When Li16Al4SiTe12 (I23) is calculated with hybrid DFT (HSE06), the net magnetization is 0.00 μB/atom.

We ran r2SCAN+U on orthorhombic VMg2O3 (Fddd) and found that its net magnetization is 0.00 μB/atom.

We ran r2SCAN+U on hexagonal Ta7Cu3O19 (P6_3/m) and found that its net magnetization is 0.00 μB/atom.

When monoclinic SnHf3O8 (P2) is calculated with DFT (r2SCAN), the net magnetization is 0.00 μB/atom.

When orthorhombic InLaPbTe3 (Imm2) is calculated with r2SCAN+rVV10, the net magnetization is 0.00 μB/atom.

We ran r2SCAN+rVV10 on orthorhombic Al2TlAs3 (Cmc2_1) and found that its net magnetization is 0.00 μB/atom.

When trigonal Hg9Y2Ge4F24 (P-3) is calculated with r2SCAN+D4, the net magnetization is 0.00 μB/atom.

When orthorhombic Bi2Ru (Pnnm) is calculated with DFT (r2SCAN), the net magnetization is 0.00 μB/atom.

We ran r2SCAN+rVV10 on hexagonal Ru6Ti6AsP5 (P-62m) and found that its net magnetization is 0.00 μB/atom.

When tetragonal Al2MgTe4 (I-4) is calculated with r2SCAN+rVV10, the net magnetization is 0.00 μB/atom.

When RhPTe (P213) is calculated with DFT (r2SCAN), the net magnetization is 0.00 μB/atom.

When Cu2O (Pn-3m) is calculated with DFT (r2SCAN), the net magnetization is 0.00 μB/atom.

When tetragonal Y2O2Te (yttrium oxytelluride) (I4/mmm) is calculated with DFT (r2SCAN), the net magnetization is 0.00 μB/atom.

We ran DFT (r2SCAN) on tetragonal NiMgLi3O2F3 (P4/nmm) and found that its net magnetization is 0.00 μB/atom.

We ran DFT (r2SCAN) on orthorhombic GaAcN2 (P2_12_12_1) and found that its net magnetization is 0.00 μB/atom.

We ran DFT (r2SCAN) on monoclinic ordered Mg0.5Cd0.5P2 (Pc) and found that its net magnetization is 0.00 μB/atom.

We ran DFT (r2SCAN) on Ba6Ga2N6HI (Pm) and found that its net magnetization is 0.00 μB/atom.

We ran DFT (r2SCAN) on Pd5Au7 (P2/m) and found that its net magnetization is 0.00 μB/atom.

We ran DFT (r2SCAN) on tetragonal SnZnAg2Te4 (I-4) and found that its net magnetization is 0.00 μB/atom.

We ran DFT-PBEsol on cubic Ru7Hf4As6 (Im-3m) and found that its net magnetization is 0.00 μB/atom.

We ran r2SCAN+rVV10 on TlLaGa4I8 (I-4) and found that its net magnetization is 0.00 μB/atom.

When tetragonal Fe2NaAs2 (I4/mmm) is calculated with DFT (r2SCAN), the net magnetization is 0.00 μB/atom.

We ran hybrid DFT (HSE06) on monoclinic Ga3Mg3N5 (P2_1/c) and found that its net magnetization is 0.00 μB/atom.

When InTaF6 (Fm-3m) is calculated with r2SCAN+rVV10, the net magnetization is 0.00 μB/atom.

When Ba3SrCa4 (Im-3m) is calculated with DFT (r2SCAN), the net magnetization is 0.03 μB/atom.

We ran DFT (r2SCAN) on orthorhombic Sn4CrMg7N12 (Pmn2_1) and found that its net magnetization is 0.00 μB/atom.

We ran DFT (r2SCAN) on trigonal InTl3Sb2Te2Se4 (P-3m1) and found that its net magnetization is 0.00 μB/atom.

When LiAuGa2Te4 (I-4) is calculated with r2SCAN+rVV10, the net magnetization is 0.00 μB/atom.

We ran r2SCAN+rVV10 on triclinic TeS2O8 (P-1) and found that its net magnetization is 0.00 μB/atom.

When orthorhombic RuNaO3 (Pnma) is calculated with DFT (r2SCAN), the net magnetization is 0.00 μB/atom.

We ran HSE06+D3 on orthorhombic InRbBr2 (Pnma) and found that its net magnetization is 0.00 μB/atom.

When monoclinic Bi2O5 (C2/c) is calculated with r2SCAN+rVV10, the net magnetization is 0.00 μB/atom.